* Bi7As3 in Cm, -3% biaxial strain in the (010) plane, other dimensions held: GGA-PBE mean distance to the closest neighbouring atom 2.851 Å, minimum first-shell coordination distance d_min of Bi 2.788 Å, d_max from Bi to its first coordination shell 3.429 Å
* Ni-Cu-Sn compound NiCuSn2 in P-3m1, no. 164, constrained to the AuCuSn2 lattice: GGA-PBEsol mean distance to the closest neighbouring atom 2.665 Å, mean bond length between the Ni site and its 8 nearest neighbours 2.689 Å
* ordered Ga0.2Al0.8As in Cm, no. 8, constrained to the GaAl4P5 lattice: GGA-PBEsol mean distance to the closest neighbouring atom 2.365 Å, mean bond length between the As site and its 4 nearest neighbours 2.366 Å
* Fe-Co-Cu compound Fe2CoCu in Pmmm, no. 47, constrained to the Fe2CoPd lattice: GGA-PBEsol mean distance to the closest neighbouring atom 2.522 Å, mean bond length between the Cu site and its 12 nearest neighbours 2.604 Å
* Ti-Ag-Ga compound TiAgGa2 in Fm-3m, no. 225, constrained to the TiAgAl2 lattice: GGA-PBE mean distance to the closest neighbouring atom 2.776 Å, mean bond length between the Ga site and its 8 nearest neighbours 2.776 Å
* GeBiSbS4, 2D form: DFT-LDA mean distance to the closest neighbouring atom 2.642 Å, geometric thickness (center to center of the outermost atoms) 9.802 Å, lattice constant a 3.824 Å, average S-site bond length (first coordination sphere) 2.757 Å
* lithium gallium tungsten oxide (LiGaW2O8) in P2/c, no. 13, under +1.5% shear between [001] and [010]: GGA-PBEsol mean distance to the closest neighbouring atom 1.860 Å, minimum first-shell coordination distance d_min of Ga 1.917 Å, d_max from Ga to its first coordination shell 2.107 Å
* calcium zinc oxide (CaZn3O4) in I-42m, no. 121, under uniaxial strain of +1% in the [100] direction, other dimensions fixed: r2SCAN meta-GGA mean distance to the closest neighbouring atom 2.017 Å, minimum first-shell coordination distance d_min of Zn 1.981 Å, d_max from Zn to its first coordination shell 2.000 Å
* ordered In0.5Ga0.375Sc0.125N in Pm, no. 6, constrained to the In4Ga3AlN8 lattice: GGA-PBE mean distance to the closest neighbouring atom 2.012 Å, mean bond length between the Sc site and its 4 nearest neighbours 2.069 Å
* Ga3NPAs in P3m1, no. 156, +3.6% (11-20) biaxial strain, out-of-plane dimension fixed: GGA-PBEsol mean distance to the closest neighbouring atom 2.213 Å, minimum first-shell coordination distance d_min of Ga 1.984 Å, d_max from Ga to its first coordination shell 2.552 Å
* nickel sulfide (Ni3S2) in R32, no. 155, +3% (0001) biaxial strain, out-of-plane dimension fixed: GGA-PBE mean distance to the closest neighbouring atom 2.290 Å, minimum first-shell coordination distance d_min of Ni 2.290 Å, d_max from Ni to its first coordination shell 2.602 Å
* Mg2SnSiO6 in R3, +3.6% uniaxial strain along [0001], other dimensions held: GGA-PBE mean distance to the closest neighbouring atom 1.911 Å, minimum first-shell coordination distance d_min of Sn 2.053 Å, d_max from Sn to its first coordination shell 2.133 Å
* ordered InP0.5As0.5 in I-42d, no. 122, +2.4% (100) biaxial strain, out-of-plane dimension fixed: GGA-PBEsol mean distance to the closest neighbouring atom 2.613 Å, minimum first-shell coordination distance d_min of P 2.593 Å, d_max from P to its first coordination shell 2.594 Å
* ordered AlP0.5Sb0.5 in P3m1, no. 156, constrained to the Al2PAs lattice: GGA-PBEsol mean distance to the closest neighbouring atom 2.366 Å, mean bond length between the Sb site and its 4 nearest neighbours 2.505 Å
* PtNi2Cu4 in R3m, +2% uniaxial strain along [0001], other dimensions held: GGA-PBE mean distance to the closest neighbouring atom 2.561 Å, minimum first-shell coordination distance d_min of Cu 2.540 Å, d_max from Cu to its first coordination shell 2.752 Å
* ordered In2S1.5Te1.5, 2D form: GGA-PBEsol mean distance to the closest neighbouring atom 2.651 Å, geometric thickness (center to center of the outermost atoms) 7.067 Å, lattice constant a 3.882 Å, lattice parameter b 7.044 Å, mean bond length between the In site and its 6 nearest neighbours 2.849 Å
* Fe2AsCl, 2D form, uniaxial strain ε_xx = -1.6%, x ∥ shortest lattice vector: GGA-PBEsol mean distance to the closest neighbouring atom 2.402 Å, geometric thickness (center to center of the outermost atoms) 3.409 Å, minimum first-shell coordination distance d_min of Fe 2.399 Å, d_max from Fe to its first coordination shell 2.415 Å, in-plane transverse strain 1.853 %
* GaB2N2P in P3m1, no. 156, constrained to the AlB2N2P lattice: r2SCAN meta-GGA mean distance to the closest neighbouring atom 1.646 Å, mean bond length between the Ga site and its 3 nearest neighbours 1.892 Å
* Ba2TiTaO6 in P4/mmm, on the lattice of Pb2TiTaO6: r2SCAN meta-GGA mean distance to the closest neighbouring atom 2.151 Å, mean bond length between the Ba site and its 12 nearest neighbours 2.835 Å
* ZrC in Fm-3m, on the lattice of TiC: GGA-PBEsol mean distance to the closest neighbouring atom 2.147 Å, mean bond length between the Zr site and its 6 nearest neighbours 2.147 Å
* HFeO2 in Pmn21, no. 31, under +4.5% shear between [100] and [001]: DFT-LDA mean distance to the closest neighbouring atom 1.364 Å, minimum first-shell coordination distance d_min of Fe 1.880 Å, d_max from Fe to its first coordination shell 1.911 Å
* WSSe in P3m1, no. 156, under uniaxial strain of +1.5% in the [11-20] direction, other dimensions fixed: PBE+D3(BJ) mean distance to the closest neighbouring atom 2.461 Å, minimum first-shell coordination distance d_min of W 2.411 Å, d_max from W to its first coordination shell 2.540 Å
* TiS2 in Pca21, on the lattice of HfS2: r2SCAN meta-GGA mean distance to the closest neighbouring atom 2.393 Å, mean bond length between the Ti site and its 7 nearest neighbours 2.604 Å
* HfWO4 in P21, +1.5% shear strain between [100] and [010]: GGA-PBEsol mean distance to the closest neighbouring atom 2.047 Å, minimum first-shell coordination distance d_min of W 1.995 Å, d_max from W to its first coordination shell 2.152 Å
* ordered InP0.625As0.375 in Pm, no. 6, under uniaxial strain of +2.4% in the [100] direction, other dimensions fixed: GGA-PBE mean distance to the closest neighbouring atom 2.610 Å, minimum first-shell coordination distance d_min of As 2.664 Å, d_max from As to its first coordination shell 2.706 Å
* WVSe4 in P-6m2, on the lattice of WMoSe4: rev-vdW-DF2 mean distance to the closest neighbouring atom 2.519 Å, mean bond length between the V site and its 6 nearest neighbours 2.491 Å
* ordered PbSe0.5S0.5, 2D form: DFT-LDA mean distance to the closest neighbouring atom 2.706 Å, geometric thickness (center to center of the outermost atoms) 2.790 Å, lattice constant a 5.945 Å, lattice parameter b 5.946 Å, mean bond length between the Pb site and its 5 nearest neighbours 2.920 Å
* lead silicide (Pb2Si) in Imm2, no. 44, under uniaxial strain of +1.5% in the [100] direction, other dimensions fixed: r2SCAN meta-GGA mean distance to the closest neighbouring atom 2.749 Å, minimum first-shell coordination distance d_min of Pb 2.697 Å, d_max from Pb to its first coordination shell 3.006 Å
* NiRu3Si8 in Pm-3m, on the lattice of Co3NiSi8: GGA-PBE mean distance to the closest neighbouring atom 2.263 Å, mean bond length between the Ru site and its 8 nearest neighbours 2.366 Å
* Ag3AsS3 in R3c, no. 161, -3.6% (0001) biaxial strain, out-of-plane dimension fixed: r2SCAN meta-GGA mean distance to the closest neighbouring atom 2.333 Å, minimum first-shell coordination distance d_min of Ag 2.412 Å, d_max from Ag to its first coordination shell 2.430 Å
* ordered SbOCl0.5Br0.5, 2D form: GGA-PBEsol mean distance to the closest neighbouring atom 2.498 Å, geometric thickness (center to center of the outermost atoms) 5.576 Å, lattice constant a 3.757 Å, lattice parameter b 7.506 Å, mean bond length between the Sb site and its 4 nearest neighbours 2.241 Å
* 2H-AgNiO2 in P63/mmc, no. 194, constrained to the AuNiO2 lattice: GGA-PBEsol mean distance to the closest neighbouring atom 1.969 Å, mean bond length between the Ag site and its 2 nearest neighbours 2.076 Å